A Sb atom occupying an As lattice site (Sb(As)) in zinc blende indium(III) arsenide (neutral, 1e20 defects/cm³) was studied in r²SCAN + T-matrix and Boltzmann transport (remark: this method missed its lab check; the host's gap nearly or wholly closes in this functional), where its mean phonon-defect scattering rate from the force-constant change alone (0.5 THz) equals 0.0049 ns⁻¹, its mean phonon-defect scattering rate from the force-constant change alone (1 THz) equals 0.24 ns⁻¹, its mean phonon-defect scattering rate from the force-constant change alone (1.5 THz) equals 11 ns⁻¹ and its mean phonon-defect scattering rate from the force-constant change alone (2 THz) equals 6.7 ns⁻¹.
Within r2SCAN, C on O's site next to C on O's site in beta-Ga2O3 (C2/m) (in its lowest form at each charge) (remark: the supercell may bias an open shell's anisotropy; not checked against measurements) is found to have a lowest principal value of the elastic dipole (positive if it expands the crystal) (charge +1, Fermi level at the valence band top) of 0.1 eV, a middle principal value of the elastic dipole (positive if it expands the crystal) (charge +1, Fermi level at the valence band top) of 11.4 eV and a highest principal value of the elastic dipole (positive if it expands the crystal) (charge +1, Fermi level at the valence band top) of 14.2 eV.
Within r²SCAN ΔSCF on r²SCAN+rVV10 geometries, a surface Hf atom (bonded to 6 O, and to O of the adsorbate; 1.5 Å below the adsorbate-free surface's top heavy atom; one of 2 alike) beside intact adsorbed acetylacetone (enol) on hydroxyl-covered monoclinic HfO₂(1̄11) with OH densities of 2.3 nm⁻² (terminal) and 2.3 nm⁻² (bridging) (coverage 0.76 per nm²) (remark: its lab check passed, but had no case like this; its calibration, in a metal, may not carry over; at best metastable, as a reacted form is lower; a bond of the surface opens; less sure for a transition metal in a compound) is found to have a core-level Hf 4f7/2 binding energy (from the vacuum level of the adsorbate-free surface, calibrated to one measured line) of 21.35 eV.
Within HISS, Rh at a substitutional site (Rh(Ge)) in diamond-cubic germanium (Fd3̄m) (net spin 0 μB at charge +1 and 1 μB at charge 0) is found to have a mass-weighted displacement ΔQ between the charge states (+1/0) of 3.13 amu^½ Å and a largest displacement of an atom between the charge states (+1/0) of 0.13 Å.
The reaction O-H* + HfI4 → O-HfI3* + HI at a full inhibitor layer of acetic acid (bound by AcOH + OH* → C2H3O2* + H2O; 3.4 per nm²), less one molecule per cell, on non-crystalline SiO₂ with 4.1 surface OH groups per square nanometer (1.45 nm² cell) was studied in r²SCAN+rVV10 (remark: an unconfirmed saddle; one patch of a glass that a learned potential made; the slab has a lower form), where its reacting H-I distance at the transition state equals 1.76 Å, its reacting Hf-O distance at the transition state equals 2.08 Å, its reacting O-H distance at the transition state equals 1.45 Å and its reacting Hf-I distance at the transition state equals 3.19 Å.
Within r2SCAN, H on Ge's site in zinc-blende GeSi (F-43m) is found to have a distance from the H atom to its nearest neighbour, Si (charge +1) of 1.50 Å, a displacement of the H atom from the lattice site (charge +1) of 1.01 Å, a distance from the H atom to its nearest neighbour, Si (charge 0) of 1.49 Å, a displacement of the H atom from the lattice site (charge 0) of 1.03 Å, a distance from the H atom to its nearest neighbour, Si (charge -1) of 1.53 Å and a displacement of the H atom from the lattice site (charge -1) of 1.13 Å.
The As interstitial (Asᵢ) in monoclinic zirconium oxide (with the pure elements as reservoirs) was studied in rev-vdW-DF2 with HSE06 band edges (remark: a lower state may be missing; not checked against measurements), where its formation energy with Fermi level in mid gap equals 3.85 eV and its most stable charge with Fermi level in mid gap equals 3 e.
Within r²SCAN+rVV10, the reaction Si-N + H2O → Si-OH + H-N of one molecule with one Si-N bond in hydrogenated amorphous silicon carbonitride (SiCN:H) with 39% H (modelled as Si36N22C28H54) (at one 1.72 Å bond picked as typical, with the attacked Si bonded to 4 N, and the leaving N to 3 Si at angles of 120° and 127° to the bond) (remark: barely checked against measurements; the glass is a bond-switching model; other bonds change too; probably about 0.2 eV too low, to judge by coupled cluster on molecules; the attacked bond doesn't fully break) is found to have a transition-state energy (relative to the free gas and the empty glass) of 1.42 eV and an activation barrier (from the molecule's lowest state beside the bond) of 1.82 eV.
Within ωB97M-V//ωB97X-D3(BJ), the gas-phase dissociation CHF=CH⁻ → C2H2 + F⁻ (parent molecule: 2-fluorovinyl radical) (remark: not checked against measurements) is found to have a dissociation energy at 0 K of 0.21 eV.
An O atom (bonded to 1 In, 1 Ga and 2 Zn; 3.51 Å from the defect) at interstitial H (charge -1; as a hydroxyl; nearest metals Zn at 2.2 Å, Zn at 2.3 Å, Ga at 2.4 Å, In at 2.7 Å and In at 3.0 Å) in amorphous InGaZnO4 was studied in r2SCAN (remark: such values missed their lab check; a learned potential made the glass; it may ionize in a larger cell; metals trap two of the electrons, and in HSE06 such forms are almost never as stable as charge +1; includes a lasting rearrangement of the glass), where its quadrupole coupling C_Q of ¹⁷O equals 2.73 MHz and its field-gradient asymmetry η equals 0.58.
Within ωB97M-V/SMD//B3LYP-D4 with no outer waters and a literature proton hydration energy, the ionization equilibrium [Cu(C₆H₅O₂)(H₂O)₃]⁺ ⇌ H⁺ + [Cu(C₆H₄O₂)(H₂O)₂] + H₂O in aqueous media (ligand, in any protonation state: catecholate) (remark: this method missed its lab check; the method's mean absolute error on like measurements is 4.1 log units; a ligand is largely a radical, so the oxidation state is only formal) is found to have a pKa at 25 °C of 4.3 and a standard Gibbs energy of reaction at 25 °C of 24.5 kJ/mol.
the gas-phase ion-pair formation e⁻ + PN → P⁻ + N⁺ + e⁻ (parent molecule: phosphorus mononitride) was studied in PBE0-D3(BJ)//ωB97X-D3(BJ) (remark: not checked against measurements), where its thermochemical threshold energy at 0 K equals 19.83 eV.